DFT results

Q: What does r²SCAN give for Y$_{2}$IrGa$_{3}$ intermetallic (space group #8)?
A: The density is 8.13 g/cm³, the energy above competing phases is 36 meV/atom, the cohesive energy is 4.81 eV/atom and the states at Fermi level is 0.56 per eV per atom.

Q: What does r²SCAN give for the copper rhodium tin sulfide CuRhSnS$_{4}$ (space group #91)?
A: The density is 5.26 g/cm³, the energy above competing phases is -81 meV/atom and the cohesive energy is 4.09 eV/atom.

Q: What does r²SCAN give for RhSbAs (space group #4) (treated as non-magnetic)?
A: The density is 8.38 g/cm³ and the cohesive energy is 4.12 eV/atom.
As measured, RhSbAs (arsenopyrite, P21/c) has a density of 8.55 g/cm³ (298 K).

Task: estimate the r²SCAN result for the dysprosium gallium oxide DyGaO$_{3}$ (space group #62).
Answer: density 8.51 g/cm³ and energy above competing phases 25 meV/atom

Q: What does r²SCAN give for the strontium ruthenium niobium oxide Sr$_{2}$RuNbO$_{6}$ (space group #87)?
A: The density is 6.15 g/cm³, the energy above competing phases is 7 meV/atom, the cohesive energy is 6.01 eV/atom and the states at Fermi level is 0.33 per eV per atom.

Task: estimate the optB86b-vdW result for the lead telluride PbTe$_{2}$ (space group #164).
Answer: density 7.74 g/cm³, energy above competing phases 185 meV/atom and states at Fermi level 0.76 per eV per atom

Q: What does vdW-DF-cx give for β-As$_{2}$Te$_{3}$?
A: The density is 6.46 g/cm³, the energy above competing phases is -11 meV/atom and the states at Fermi level is 0.01 per eV per atom.
When As2Te3 (C2/m) is measured, the density is 6 g/cm³ (300 K).

Task: estimate the r²SCAN result for Au (space group Fm-3m).
Answer: density 18.64 g/cm³, energy above competing phases 4 meV/atom, cohesive energy 3.39 eV/atom and states at Fermi level 0.27 per eV per atom
Measurements on it find a density of 19.32 g/cm³ (ccp, 293 K) and a cohesive energy of 368.2 kJ/mol, or 3.816 eV per atom.

Task: estimate the r²SCAN result for BaPbGeO5 (space group C2/c).
Answer: density 6.72 g/cm³, energy above competing phases 4 meV/atom and cohesive energy 4.79 eV/atom

Task: estimate the r2SCAN+rVV10 result for Mg6Se5S (space group C2/m).
Answer: density 4.00 g/cm³, energy above competing phases 6 meV/atom and cohesive energy 3.79 eV/atom

Task: estimate the r²SCAN result for Cd2ZnO3 (space group Imm2).
Answer: density 6.40 g/cm³, energy above competing phases 77 meV/atom and cohesive energy 3.33 eV/atom

Task: estimate the r2SCAN+rVV10 result for GeSiTe3 (space group P21/c).
Answer: density 5.18 g/cm³, energy above competing phases 117 meV/atom and cohesive energy 3.22 eV/atom

Task: estimate the r2SCAN+rVV10 result for CsZnBi (space group P4/nmm).
Answer: density 6.51 g/cm³, energy above competing phases 30 meV/atom, cohesive energy 2.02 eV/atom and states at Fermi level 0.15 per eV per atom

Q: What does r²SCAN give for orthorhombic perovskite CaVO$_{3}$?
A: The density is 4.33 g/cm³, the energy above competing phases is -14 meV/atom and the cohesive energy is 6.08 eV/atom.
Experiment gives CaVO3 (Pnma) a density of 4.291 g/cm³ (perovskite type, X-ray cell volume).

Q: What does r²SCAN give for the neodymium ruthenium iridium boride Nd$_{2}$Ru$_{3}$IrB$_{4}$ (space group #115)?
A: The density is 8.97 g/cm³, the energy above competing phases is 46 meV/atom and the states at Fermi level is 0.42 per eV per atom.

Q: What does r²SCAN give for Sc$_{2}$Si$_{2}$O$_{7}$ (space group #2)?
A: The density is 3.43 g/cm³, the energy above competing phases is 96 meV/atom and the cohesive energy is 6.73 eV/atom.
In experiments on Sc2Si2O7 (thortveitite, C2/m), the density is 3.3 g/cm³.

Q: What does r2SCAN+rVV10 give for the yttrium tungsten oxide Y$_{6}$WO$_{12}$ (space group #148)?
A: The density is 5.94 g/cm³, the energy above competing phases is -10 meV/atom and the cohesive energy is 7.29 eV/atom.
Measurements on Y6WO12 (Fm-3m) find a density of 6000 kg/m³.

Task: estimate the r2SCAN+rVV10 result for the bismuth indium telluride BiIn$_{4}$Te$_{3}$ (space group #139).
Answer: density 7.35 g/cm³, energy above competing phases 26 meV/atom, cohesive energy 2.89 eV/atom and states at Fermi level 0.35 per eV per atom

Task: estimate the r2SCAN+rVV10 result for the silver magnesium gallium selenide AgMg$_{2}$GaSe$_{4}$ (space group #121).
Answer: density 4.46 g/cm³, energy above competing phases 17 meV/atom and cohesive energy 3.56 eV/atom

Task: estimate the r²SCAN result for ilmenite-type NaNbO3 (space group R-3).
Answer: density 4.25 g/cm³, energy above competing phases -49 meV/atom and cohesive energy 5.95 eV/atom
In experiments on NaNbO3 (lueshite, Pbcm), the density is 4.575 g/cm³ (X-ray density).

Task: estimate the r²SCAN result for the calcium manganese selenide CaMnSe$_{2}$ (space group #115).
Answer: density 3.54 g/cm³, energy above competing phases 189 meV/atom and cohesive energy 4.03 eV/atom

Task: estimate the r2SCAN+rVV10 result for α-PdBi$_{2}$ (space group #12).
Answer: density 11.56 g/cm³, energy above competing phases 8 meV/atom, cohesive energy 3.39 eV/atom and states at Fermi level 0.36 per eV per atom
Experiment gives it a density of 11.65 g/cm³ (α, X-ray density).

Task: estimate the r²SCAN result for Nb3SbTe3 (space group P63/m).
Answer: density 7.13 g/cm³, energy above competing phases 3 meV/atom, cohesive energy 4.59 eV/atom and states at Fermi level 0.35 per eV per atom

Q: What does r²SCAN give for B2 NiSi (space group #221)?
A: The density is 6.57 g/cm³, the energy above competing phases is 239 meV/atom, the cohesive energy is 4.90 eV/atom and the states at Fermi level is 0.21 per eV per atom.
Experiment gives NiSi (B31 (MnP type), Pnma) a density of 5.86 g/cm³.